According to LAK on r²SCAN geometries, an O atom (bonded to 3 In and 1 Ga; 3.43 Å from the defect) at interstitial H (charge +1; as a hydroxyl; nearest metals Zn at 2.4 Å, Zn at 2.5 Å, Zn at 2.6 Å, Ga at 2.6 Å and In at 2.6 Å) in amorphous InGaZnO4 (cooled at 270 K/ps) (remark: such values missed their lab check; a learned potential made the glass) has a quadrupole coupling C_Q of ¹⁷O of 1.46 MHz.

At the LAK on r²SCAN geometries level, an O atom (bonded to 1 In, 1 Ga and 1 Zn at 1.81 to 2.04 Å) in non-crystalline In–Ga–Zn oxide with [In]:[Ga]:[Zn] = 2:2:1 (defect-free, melt-quenched sample 5) (remark: such values missed their lab check; a learned potential made the glass) shows a quadrupole coupling C_Q of ¹⁷O of 5.90 MHz.